Calculations on cubic CrMoV2 (space group F-43m) with MS2 yield a theoretical band gap of 0.00 eV.